Simulation summary

DFT (PBEsol) run on HfSi₂O₆ [C2/c] finished: shear modulus (Hill average) = 56.72 GPa, Young's modulus (Hill average) = 142.7 GPa, Poisson's ratio (Hill average) = 0.258
DFT (PBEsol) run on MgBeSi₂AsP₃ [P1] finished: shear modulus (Hill average) = 43.71 GPa, Young's modulus (Hill average) = 111.3 GPa, highest zone-centre vibration of the computed cell = 522.9 cm⁻¹, energy of mixing from MgBeSi2As4 and MgBeSi2P4 in the I-4 structure = 2.637 meV/atom, Poisson's ratio (Hill average) = 0.274, longitudinal speed of sound in a polycrystal = 7.105 km/s